First-principles data

| Compound | Space group | System | Functional | Remark | Result |
|---|---|---|---|---|---|
| ZnS | P3m1 | Ir substituting for Zn (site 5 of 8), 1 in 24 | DFT-HSE06 | doubtful: two programs disagree under PBEsol | highest spin magnetic moment among all atomic sites 1.668 μ_B |
| CoC4N2H4Cl2 | Cmmm | sheet, 3 layers | DFT-r2SCAN | doubtful: the cells may be in different spin or electronic states, so their differences needn't come from the stated change | electron affinity 4.22 eV |
| rhombohedral Rb2HfCl6 | R-3 | (10-11) surface plane, 11.6 Å thick | DFT-PBEsol | - | surface energy σ 0.06 J/m2 |
| trigonal Ba2MgF6 | P-3m1 | (10-10) surface plane, 9.9 Å thick | GW (G0W0@PBEsol) | doubtful | calculated smallest valence-to-conduction band gap at the same k-point 8.374 eV |
| monoclinic TiMnS4 | C2/m | - | vdW-DF-cx | - | average DOS within approximately ±0.4 eV of the Fermi level 0.330 states/eV per atom; DOS spin polarization near E_F -17.91 %; highest spin magnetic moment among all atomic sites 2.675 μ_B |
| FeSb2O6 | P42/mnm | neutral Fe vacancy, 36-atom cell | r2SCAN+rVV10 | - | average DOS within approximately ±0.4 eV of the Fermi level 0.119 states/eV per atom; DOS spin polarization near E_F -96.26 %; total magnetic moment per cell 14.01 μ_B; highest spin magnetic moment among all atomic sites 3.979 μ_B |
| tetragonal Mg2In9Ga | P4/mmm | neutral indium self-interstitial (In_{i}), calculated in a cell of 24 atoms | DFT-HSE06 | doubtful | average DOS within approximately ±0.4 eV of the Fermi level 0.339 states/eV per atom |
| LiAlSe2 | I-42d | - | DFT-HSE06 | - | unit-cell parameter a 5.867 Å; lattice parameter c 10.78 Å; density ρ 3.435 g/cm³; average nearest-neighbor distance 2.436 Å; smallest interatomic separation 2.395 Å |
| SrBiO2Br | P21/m | Sb substituting for Bi, 1 in 6 | DFT-HSE06 | - | unit-cell parameter a 7.145 Å; b lattice parameter 4.247 Å; lattice parameter c 7.885 Å; mean distance between the dopant and its 4 nearest neighbours 2.099 Å; relative change in mean atomic volume -0.511 % |
| hexagonal TiSiO4 | P63mc | - | BEEF-vdW | doubtful | hole effective mass m_h* harmonically averaged over directions 1.862 m₀ |
| InGaAlSb3 | Amm2 | Ge substituting for Al, 1 in 4 | AM05 | doubtful: it includes the strain energy of another functional's geometry | substitution energy E_sub 0.20 eV |
| ScPtGa | Pnma | Ti substituting for Sc, 1 in 8 | DFT-PBEsol | - | substitution energy E_sub 0.88 eV |
| TiSnS3Se | - | sheet | optB88-vdW | doubtful | work function Φ 6.56 eV |
| CdZn4Se2Te3 | Cm | (010) surface, 8.5 Å film | DFT-HSE06 | - | calculated VBM–CBM gap 2.56 eV |
| cubic Pt3In7 | Im-3m | vanadium-on-indium substitution (4-fold site), 1 of 28 replaced | DFT-r2SCAN | doubtful | total magnetic moment per cell 3.198 μ_B |
| monoclinic BaI2O6 | C2/c | sulfur-on-oxygen substitution (SO) (site 3 of 3), 1 of 24 replaced | DFT-HSE06 | - | calculated largest gap near E_F 4.074 eV; calculated E_LUMO − E_HOMO 4.074 eV |